Relaxed structures from a DFT study of the etch step (*Ge)2(*GeI)GeI + H2O(g) → (*Ge)2(*GeI)Ge(OH) + HI(g) (H2O replacing I) on Ge(100)-(2×1), with one I on each dimer atom

They can include metastable forms, forms that only their symmetry keeps from distorting, and reference structures, such as a clean host or a free molecule. Many lattices were held, and may come from another functional. Learned potentials proposed many of the starting structures, and made any amorphous part.

A slab (56 Ge, 18 H, 8 I and 1 O atoms), relaxed in r2SCAN+rVV10 with the first 32 atoms held:
83
Lattice="11.3135 0 0 0 11.3135 0 0 0 27.5" pbc="T T F"
H 3.677 0.849 6.007
H 9.331 0.846 6
H 4.808 1.98 6.007
H 10.467 1.982 6
H 0.846 3.674 6
H 6.505 3.677 6.007
H 1.982 4.811 6
H 7.637 4.808 6.007
H 3.674 6.503 6
H 9.334 6.505 6.007
H 4.811 7.639 6
H 10.465 7.637 6.007
H 0.849 9.334 6.007
H 6.503 9.331 6
H 1.98 10.465 6.007
H 7.639 10.467 6
Ge 2.828 0 6.937
Ge 8.485 0 6.937
Ge 0 2.828 6.937
Ge 5.657 2.828 6.937
Ge 2.828 5.657 6.937
Ge 8.485 5.657 6.937
Ge 0 8.485 6.937
Ge 5.657 8.485 6.937
Ge 1.414 1.414 8.352
Ge 7.071 1.414 8.352
Ge 4.243 4.243 8.352
Ge 9.899 4.243 8.352
Ge 1.414 7.071 8.352
Ge 7.071 7.071 8.352
Ge 4.243 9.899 8.352
Ge 9.899 9.899 8.352
Ge 8.51 2.802 9.74
Ge 11.292 0.02 9.775
Ge 2.81 2.849 9.765
Ge 0.028 5.637 9.762
Ge 5.63 5.684 9.778
Ge 2.848 8.464 9.756
Ge 8.465 8.502 9.764
Ge 5.677 11.289 9.761
Ge 4.237 1.405 11.099
Ge 7.084 4.223 11.079
Ge 9.908 7.071 11.098
Ge 1.421 9.884 11.106
Ge 9.884 1.432 11.251
Ge 1.433 4.26 11.26
Ge 4.223 7.092 11.273
Ge 7.057 9.884 11.253
Ge 8.515 5.62 12.449
Ge 5.672 2.811 12.456
Ge 0.008 8.476 12.495
Ge 2.827 11.3 12.488
Ge 8.458 0.004 12.69
Ge 0 2.852 12.695
Ge 5.637 8.493 12.741
Ge 2.826 5.68 12.751
Ge 1.446 1.35 13.982
Ge 6.984 1.454 14.036
Ge 4.368 4.202 13.98
Ge 9.865 4.321 14.046
Ge 7.139 6.951 13.952
Ge 9.965 9.878 13.982
Ge 1.325 7.144 14.102
Ge 4.168 9.996 14.093
Ge 3.286 2.393 15.172
Ge 8.009 3.295 15.24
Ge 8.934 8.029 15.163
Ge 6.258 5.078 15.303
Ge 2.273 9.043 15.33
Ge 0.496 10.82 15.307
Ge 5.057 0.612 15.359
Ge 10.702 6.248 15.365
O 4.424 7.103 15.437
H 4.989 7.673 15.988
H 3.868 6.682 16.115
I 7.828 8.96 17.245
I 2.294 3.417 17.263
I 8.703 2.499 17.515
I 5.928 5.317 17.821
I 2.701 8.452 17.791
I 0.069 11.213 17.76
I 5.221 0.39 17.88
I 10.786 5.975 17.885

A slab (56 Ge, 18 H, 8 I and 1 O atoms), relaxed in r2SCAN+rVV10 with the first 32 atoms held:
83
Lattice="11.3135 0 0 0 11.3135 0 0 0 27.5" pbc="T T F"
H 3.677 0.849 6.007
H 9.331 0.846 6
H 4.808 1.98 6.007
H 10.467 1.982 6
H 0.846 3.674 6
H 6.505 3.677 6.007
H 1.982 4.811 6
H 7.637 4.808 6.007
H 3.674 6.503 6
H 9.334 6.505 6.007
H 4.811 7.639 6
H 10.465 7.637 6.007
H 0.849 9.334 6.007
H 6.503 9.331 6
H 1.98 10.465 6.007
H 7.639 10.467 6
Ge 2.828 0 6.937
Ge 8.485 0 6.937
Ge 0 2.828 6.937
Ge 5.657 2.828 6.937
Ge 2.828 5.657 6.937
Ge 8.485 5.657 6.937
Ge 0 8.485 6.937
Ge 5.657 8.485 6.937
Ge 1.414 1.414 8.352
Ge 7.071 1.414 8.352
Ge 4.243 4.243 8.352
Ge 9.899 4.243 8.352
Ge 1.414 7.071 8.352
Ge 7.071 7.071 8.352
Ge 4.243 9.899 8.352
Ge 9.899 9.899 8.352
Ge 11.292 0.021 9.767
Ge 2.811 2.845 9.764
Ge 8.511 2.8 9.757
Ge 0.023 5.633 9.762
Ge 5.638 5.675 9.765
Ge 2.842 8.469 9.763
Ge 8.468 8.503 9.762
Ge 5.678 11.297 9.764
Ge 4.245 1.416 11.11
Ge 7.079 4.228 11.092
Ge 9.901 7.065 11.099
Ge 1.409 9.899 11.112
Ge 4.234 7.075 11.245
Ge 9.898 1.415 11.265
Ge 1.41 4.231 11.255
Ge 7.081 9.907 11.25
Ge 2.824 0.006 12.487
Ge 5.67 2.825 12.485
Ge 8.502 5.63 12.465
Ge 11.299 8.483 12.488
Ge 8.485 0.007 12.734
Ge 11.308 2.823 12.735
Ge 2.82 5.653 12.699
Ge 5.656 8.497 12.686
Ge 4.301 4.181 14.003
Ge 7.129 6.997 13.955
Ge 1.342 7.125 14.016
Ge 4.189 9.968 14.015
Ge 1.467 1.334 14.055
Ge 7.004 1.48 14.064
Ge 9.831 4.3 14.061
Ge 9.973 9.847 14.056
Ge 8.972 7.948 15.235
Ge 5.111 0.531 15.311
Ge 3.342 2.331 15.269
Ge 7.932 3.376 15.31
Ge 6.162 5.159 15.25
Ge 10.782 6.192 15.309
Ge 2.361 8.95 15.275
Ge 0.567 10.74 15.333
O 5.745 5.617 16.933
H 6.31 6.356 17.221
I 3.17 8.104 17.506
I 2.865 3.139 17.601
I 8.083 8.359 17.581
I 0.016 11.224 17.742
I 5.493 0.073 17.755
I 8.356 2.944 17.757
I 11.2 5.802 17.757
H 5.151 5.285 18.736
I 4.818 5.664 20.292

A slab (56 Ge, 18 H, 8 I and 1 O atoms), relaxed in r2SCAN+rVV10 with the first 32 atoms held:
83
Lattice="11.3135 0 0 0 11.3135 0 0 0 27.5" pbc="T T F"
H 3.677 0.849 6.007
H 9.331 0.846 6
H 4.808 1.98 6.007
H 10.467 1.982 6
H 0.846 3.674 6
H 6.505 3.677 6.007
H 1.982 4.811 6
H 7.637 4.808 6.007
H 3.674 6.503 6
H 9.334 6.505 6.007
H 4.811 7.639 6
H 10.465 7.637 6.007
H 0.849 9.334 6.007
H 6.503 9.331 6
H 1.98 10.465 6.007
H 7.639 10.467 6
Ge 2.828 0 6.937
Ge 8.485 0 6.937
Ge 0 2.828 6.937
Ge 5.657 2.828 6.937
Ge 2.828 5.657 6.937
Ge 8.485 5.657 6.937
Ge 0 8.485 6.937
Ge 5.657 8.485 6.937
Ge 1.414 1.414 8.352
Ge 7.071 1.414 8.352
Ge 4.243 4.243 8.352
Ge 9.899 4.243 8.352
Ge 1.414 7.071 8.352
Ge 7.071 7.071 8.352
Ge 4.243 9.899 8.352
Ge 9.899 9.899 8.352
Ge 11.292 0.018 9.768
Ge 2.809 2.846 9.758
Ge 8.504 2.811 9.758
Ge 0.022 5.638 9.768
Ge 5.635 5.678 9.768
Ge 2.846 8.468 9.759
Ge 8.467 8.502 9.758
Ge 5.678 11.293 9.767
Ge 4.232 1.41 11.103
Ge 7.08 4.245 11.102
Ge 9.894 7.072 11.105
Ge 1.42 9.898 11.108
Ge 9.89 1.419 11.251
Ge 1.424 4.239 11.252
Ge 4.243 7.087 11.253
Ge 7.072 9.885 11.251
Ge 5.654 2.829 12.463
Ge 8.473 5.676 12.492
Ge 11.311 8.486 12.484
Ge 2.842 11.293 12.495
Ge 0.001 2.828 12.703
Ge 2.837 5.664 12.709
Ge 5.658 8.487 12.727
Ge 8.477 11.309 12.709
Ge 1.469 1.341 14.004
Ge 6.978 1.459 14.013
Ge 4.334 4.2 14.015
Ge 9.847 4.316 14.003
Ge 1.337 7.116 14.032
Ge 9.974 9.858 14.033
Ge 7.112 7.01 14.072
Ge 4.206 9.962 14.077
Ge 3.316 2.361 15.228
Ge 7.999 3.296 15.221
Ge 5.08 0.571 15.333
Ge 6.238 5.086 15.324
Ge 10.762 6.177 15.321
Ge 9.017 7.987 15.261
Ge 2.296 8.986 15.258
Ge 0.551 10.795 15.321
O 5.652 8.483 15.938
H 5.013 8.068 16.544
H 6.294 8.894 16.544
I 8.658 2.363 17.462
I 2.65 3.285 17.471
I 2.718 8.11 17.615
I 8.582 8.858 17.618
I 0.404 0.004 17.79
I 5.308 0.147 17.821
I 6.004 5.507 17.811
I 10.894 5.649 17.789

A slab (56 Ge, 18 H, 8 I and 1 O atoms), relaxed in r2SCAN+rVV10 with the first 32 atoms held:
83
Lattice="11.3135 0 0 0 11.3135 0 0 0 27.5" pbc="T T F"
H 3.677 0.849 6.007
H 9.331 0.846 6
H 4.808 1.98 6.007
H 10.467 1.982 6
H 0.846 3.674 6
H 6.505 3.677 6.007
H 1.982 4.811 6
H 7.637 4.808 6.007
H 3.674 6.503 6
H 9.334 6.505 6.007
H 4.811 7.639 6
H 10.465 7.637 6.007
H 0.849 9.334 6.007
H 6.503 9.331 6
H 1.98 10.465 6.007
H 7.639 10.467 6
Ge 2.828 0 6.937
Ge 8.485 0 6.937
Ge 0 2.828 6.937
Ge 5.657 2.828 6.937
Ge 2.828 5.657 6.937
Ge 8.485 5.657 6.937
Ge 0 8.485 6.937
Ge 5.657 8.485 6.937
Ge 1.414 1.414 8.352
Ge 7.071 1.414 8.352
Ge 4.243 4.243 8.352
Ge 9.899 4.243 8.352
Ge 1.414 7.071 8.352
Ge 7.071 7.071 8.352
Ge 4.243 9.899 8.352
Ge 9.899 9.899 8.352
Ge 8.51 2.804 9.741
Ge 11.294 0.019 9.778
Ge 2.809 2.85 9.765
Ge 0.028 5.636 9.762
Ge 5.63 5.685 9.778
Ge 2.85 8.465 9.754
Ge 8.466 8.504 9.765
Ge 5.676 11.286 9.762
Ge 4.237 1.403 11.098
Ge 7.089 4.229 11.08
Ge 9.913 7.076 11.097
Ge 1.43 9.887 11.107
Ge 9.883 1.429 11.251
Ge 1.432 4.257 11.259
Ge 4.224 7.095 11.271
Ge 7.058 9.882 11.26
Ge 5.683 2.801 12.447
Ge 8.515 5.634 12.45
Ge 0.017 8.482 12.492
Ge 2.832 11.303 12.497
Ge 8.463 0.001 12.697
Ge 11.31 2.852 12.694
Ge 2.824 5.683 12.746
Ge 5.634 8.492 12.747
Ge 1.439 1.349 13.989
Ge 6.986 1.45 14.036
Ge 4.364 4.183 13.959
Ge 9.866 4.328 14.036
Ge 7.13 6.953 13.961
Ge 9.971 9.871 13.986
Ge 1.323 7.147 14.103
Ge 4.169 9.991 14.105
Ge 3.286 2.388 15.173
Ge 8.015 3.299 15.222
Ge 8.928 8.032 15.171
Ge 6.251 5.068 15.291
Ge 2.273 9.042 15.344
Ge 0.498 10.822 15.322
Ge 5.063 0.611 15.369
Ge 10.699 6.251 15.364
O 4.308 6.992 15.437
H 3.746 6.474 16.038
H 4.804 7.535 16.073
I 2.35 3.482 17.259
I 7.886 9.025 17.255
I 8.734 2.535 17.499
I 5.997 5.389 17.813
I 2.756 8.517 17.807
I 0.112 11.268 17.774
I 5.262 0.43 17.89
I 10.839 6.014 17.884

A slab (56 Ge, 18 H, 8 I and 1 O atoms), relaxed in r2SCAN+rVV10 with the first 32 atoms held:
83
Lattice="11.3135 0 0 0 11.3135 0 0 0 27.5" pbc="T T F"
H 3.677 0.849 6.007
H 9.331 0.846 6
H 4.808 1.98 6.007
H 10.467 1.982 6
H 0.846 3.674 6
H 6.505 3.677 6.007
H 1.982 4.811 6
H 7.637 4.808 6.007
H 3.674 6.503 6
H 9.334 6.505 6.007
H 4.811 7.639 6
H 10.465 7.637 6.007
H 0.849 9.334 6.007
H 6.503 9.331 6
H 1.98 10.465 6.007
H 7.639 10.467 6
Ge 2.828 0 6.937
Ge 8.485 0 6.937
Ge 0 2.828 6.937
Ge 5.657 2.828 6.937
Ge 2.828 5.657 6.937
Ge 8.485 5.657 6.937
Ge 0 8.485 6.937
Ge 5.657 8.485 6.937
Ge 1.414 1.414 8.352
Ge 7.071 1.414 8.352
Ge 4.243 4.243 8.352
Ge 9.899 4.243 8.352
Ge 1.414 7.071 8.352
Ge 7.071 7.071 8.352
Ge 4.243 9.899 8.352
Ge 9.899 9.899 8.352
Ge 11.292 0.022 9.77
Ge 2.809 2.847 9.755
Ge 8.504 2.809 9.756
Ge 0.023 5.635 9.77
Ge 5.635 5.68 9.77
Ge 2.847 8.467 9.756
Ge 8.466 8.504 9.755
Ge 5.679 11.291 9.77
Ge 4.235 1.418 11.101
Ge 7.076 4.237 11.099
Ge 9.893 7.076 11.1
Ge 1.419 9.892 11.101
Ge 9.889 1.425 11.256
Ge 1.427 4.232 11.255
Ge 4.234 7.084 11.255
Ge 7.084 9.888 11.255
Ge 5.656 2.828 12.474
Ge 8.487 5.654 12.477
Ge -0.001 8.483 12.478
Ge 2.828 11.309 12.48
Ge 8.488 -0.001 12.716
Ge 0.003 2.827 12.716
Ge 2.83 5.659 12.714
Ge 5.661 8.485 12.718
Ge 1.461 1.327 14.029
Ge 6.984 1.458 14.02
Ge 4.335 4.205 14.023
Ge 9.864 4.333 14.026
Ge 7.125 6.988 14.028
Ge 1.329 7.114 14.027
Ge 9.991 9.857 14.03
Ge 4.212 9.994 14.03
Ge 3.308 2.361 15.224
Ge 8.019 3.298 15.22
Ge 8.964 8.019 15.241
Ge 2.36 8.964 15.221
Ge 5.088 0.582 15.346
Ge 6.241 5.084 15.335
Ge 10.74 6.233 15.346
Ge 0.576 10.743 15.349
I 8.864 2.384 17.41
I 2.438 3.216 17.426
I 3.169 8.022 17.425
I 8.11 8.835 17.457
I 5.343 0.269 17.832
I 5.975 5.323 17.844
I 10.976 5.92 17.844
I 0.317 10.994 17.851
H 5.482 8.753 19.256
O 6.025 9.02 20.008
H 6.246 8.192 20.446

A slab (56 Ge, 17 H, 7 I and 1 O atoms), relaxed in r2SCAN+rVV10 with the first 32 atoms held:
81
Lattice="11.3135 0 0 0 11.3135 0 0 0 27.5" pbc="T T F"
H 3.677 0.849 6.007
H 9.331 0.846 6
H 4.808 1.98 6.007
H 10.467 1.982 6
H 0.846 3.674 6
H 6.505 3.677 6.007
H 1.982 4.811 6
H 7.637 4.808 6.007
H 3.674 6.503 6
H 9.334 6.505 6.007
H 4.811 7.639 6
H 10.465 7.637 6.007
H 0.849 9.334 6.007
H 6.503 9.331 6
H 1.98 10.465 6.007
H 7.639 10.467 6
Ge 2.828 0 6.937
Ge 8.485 0 6.937
Ge 0 2.828 6.937
Ge 5.657 2.828 6.937
Ge 2.828 5.657 6.937
Ge 8.485 5.657 6.937
Ge 0 8.485 6.937
Ge 5.657 8.485 6.937
Ge 1.414 1.414 8.352
Ge 7.071 1.414 8.352
Ge 4.243 4.243 8.352
Ge 9.899 4.243 8.352
Ge 1.414 7.071 8.352
Ge 7.071 7.071 8.352
Ge 4.243 9.899 8.352
Ge 9.899 9.899 8.352
Ge 11.291 0.022 9.764
Ge 2.808 2.847 9.763
Ge 8.511 2.804 9.763
Ge 0.015 5.637 9.76
Ge 5.636 5.678 9.759
Ge 2.842 8.473 9.768
Ge 8.466 8.505 9.765
Ge 5.679 11.293 9.759
Ge 4.248 1.414 11.098
Ge 7.077 4.244 11.09
Ge 9.899 7.07 11.105
Ge 1.407 9.909 11.115
Ge 1.4 4.235 11.248
Ge 4.242 7.074 11.246
Ge 9.902 1.41 11.265
Ge 7.078 9.909 11.254
Ge 2.829 0.016 12.487
Ge 5.674 2.823 12.464
Ge 8.485 5.65 12.478
Ge 11.301 8.488 12.491
Ge 8.491 0.001 12.735
Ge 11.309 2.824 12.733
Ge 2.816 5.651 12.684
Ge 5.665 8.489 12.698
Ge 7.017 1.493 14.042
Ge 4.304 4.18 13.971
Ge 9.818 4.295 14.045
Ge 7.138 7.017 14.008
Ge 1.347 7.12 14.009
Ge 4.182 9.96 14.007
Ge 1.477 1.347 14.063
Ge 9.961 9.83 14.068
Ge 5.144 0.509 15.275
Ge 3.388 2.321 15.264
Ge 7.904 3.404 15.306
Ge 6.125 5.188 15.254
Ge 10.794 6.168 15.282
Ge 8.997 7.94 15.306
Ge 2.338 8.964 15.273
Ge 0.55 10.762 15.315
O 5.704 5.723 16.897
H 5.106 5.088 17.321
I 3.064 8.236 17.57
I 0.042 0.076 17.702
I 3.142 3.101 17.673
I 0.03 5.588 17.665
I 8.339 8.302 17.704
I 5.675 11.263 17.665
I 8.305 2.984 17.761

A slab (56 Ge, 17 H, 7 I and 1 O atoms), relaxed in r2SCAN+rVV10 with the first 32 atoms held:
81
Lattice="11.3135 0 0 0 11.3135 0 0 0 27.5" pbc="T T F"
H 3.677 0.849 6.007
H 9.331 0.846 6
H 4.808 1.98 6.007
H 10.467 1.982 6
H 0.846 3.674 6
H 6.505 3.677 6.007
H 1.982 4.811 6
H 7.637 4.808 6.007
H 3.674 6.503 6
H 9.334 6.505 6.007
H 4.811 7.639 6
H 10.465 7.637 6.007
H 0.849 9.334 6.007
H 6.503 9.331 6
H 1.98 10.465 6.007
H 7.639 10.467 6
Ge 2.828 0 6.937
Ge 8.485 0 6.937
Ge 0 2.828 6.937
Ge 5.657 2.828 6.937
Ge 2.828 5.657 6.937
Ge 8.485 5.657 6.937
Ge 0 8.485 6.937
Ge 5.657 8.485 6.937
Ge 1.414 1.414 8.352
Ge 7.071 1.414 8.352
Ge 4.243 4.243 8.352
Ge 9.899 4.243 8.352
Ge 1.414 7.071 8.352
Ge 7.071 7.071 8.352
Ge 4.243 9.899 8.352
Ge 9.899 9.899 8.352
Ge 11.293 0.021 9.763
Ge 2.809 2.848 9.764
Ge 8.508 2.805 9.763
Ge 0.017 5.636 9.764
Ge 5.637 5.677 9.76
Ge 2.842 8.469 9.769
Ge 8.466 8.506 9.762
Ge 5.678 11.295 9.763
Ge 4.247 1.417 11.103
Ge 7.076 4.24 11.095
Ge 9.893 7.069 11.101
Ge 1.403 9.904 11.113
Ge 4.244 7.074 11.247
Ge 9.903 1.412 11.261
Ge 1.407 4.235 11.253
Ge 7.078 9.904 11.252
Ge 2.823 0.015 12.482
Ge 5.665 2.832 12.476
Ge 8.483 5.651 12.478
Ge 11.295 8.487 12.487
Ge 0.003 2.817 12.731
Ge 2.827 5.65 12.692
Ge 5.664 8.487 12.696
Ge 8.496 11.309 12.728
Ge 7.01 1.475 14.032
Ge 4.3 4.181 14.007
Ge 9.831 4.298 14.034
Ge 7.127 7.008 14.012
Ge 1.345 7.123 14
Ge 4.179 9.96 13.998
Ge 1.48 1.341 14.068
Ge 9.965 9.826 14.068
Ge 5.133 0.51 15.272
Ge 3.373 2.318 15.289
Ge 7.928 3.379 15.276
Ge 6.154 5.15 15.27
Ge 10.796 6.171 15.278
Ge 8.989 7.935 15.297
Ge 2.343 8.96 15.267
Ge 0.549 10.754 15.325
O 5.723 5.568 16.944
I 3.154 8.166 17.511
H 6.282 5.077 17.566
I 11.284 0.02 17.71
I 3.04 2.992 17.694
I 0.047 5.609 17.662
I 8.312 8.265 17.702
I 5.706 11.264 17.655
I 8.291 3.03 17.767

A slab (56 Ge, 17 H, 7 I and 1 O atoms), relaxed in r2SCAN+rVV10 with the first 32 atoms held:
81
Lattice="11.3135 0 0 0 11.3135 0 0 0 27.5" pbc="T T F"
H 3.677 0.849 6.007
H 9.331 0.846 6
H 4.808 1.98 6.007
H 10.467 1.982 6
H 0.846 3.674 6
H 6.505 3.677 6.007
H 1.982 4.811 6
H 7.637 4.808 6.007
H 3.674 6.503 6
H 9.334 6.505 6.007
H 4.811 7.639 6
H 10.465 7.637 6.007
H 0.849 9.334 6.007
H 6.503 9.331 6
H 1.98 10.465 6.007
H 7.639 10.467 6
Ge 2.828 0 6.937
Ge 8.485 0 6.937
Ge 0 2.828 6.937
Ge 5.657 2.828 6.937
Ge 2.828 5.657 6.937
Ge 8.485 5.657 6.937
Ge 0 8.485 6.937
Ge 5.657 8.485 6.937
Ge 1.414 1.414 8.352
Ge 7.071 1.414 8.352
Ge 4.243 4.243 8.352
Ge 9.899 4.243 8.352
Ge 1.414 7.071 8.352
Ge 7.071 7.071 8.352
Ge 4.243 9.899 8.352
Ge 9.899 9.899 8.352
Ge 11.291 0.023 9.766
Ge 2.811 2.846 9.764
Ge 8.509 2.803 9.76
Ge 0.024 5.632 9.762
Ge 5.638 5.676 9.763
Ge 2.841 8.471 9.764
Ge 8.468 8.504 9.761
Ge 5.678 11.296 9.763
Ge 4.246 1.418 11.108
Ge 7.076 4.234 11.095
Ge 9.902 7.068 11.096
Ge 1.409 9.905 11.113
Ge 4.236 7.076 11.244
Ge 7.083 9.909 11.249
Ge 9.899 1.416 11.264
Ge 1.41 4.231 11.257
Ge 2.826 0.012 12.49
Ge 5.666 2.829 12.484
Ge 8.497 5.641 12.465
Ge 11.301 8.485 12.486
Ge 8.488 0.007 12.734
Ge 11.311 2.822 12.736
Ge 2.826 5.65 12.698
Ge 5.66 8.497 12.684
Ge 4.308 4.188 14.011
Ge 7.127 7.002 13.968
Ge 1.344 7.122 14.009
Ge 4.196 9.973 14.012
Ge 1.476 1.341 14.064
Ge 7.01 1.488 14.055
Ge 9.829 4.302 14.051
Ge 9.975 9.846 14.057
Ge 8.977 7.947 15.239
Ge 5.126 0.533 15.306
Ge 3.356 2.333 15.282
Ge 7.929 3.39 15.302
Ge 6.153 5.173 15.274
Ge 10.785 6.19 15.297
Ge 2.361 8.956 15.259
Ge 0.567 10.744 15.33
O 5.676 5.576 16.937
H 6.271 6.244 17.314
I 3.178 8.151 17.501
I 2.878 3.093 17.628
I 8.131 8.319 17.606
I 5.585 0.071 17.738
I 8.416 2.942 17.735
I 11.257 5.788 17.734
I 0.011 11.193 17.745
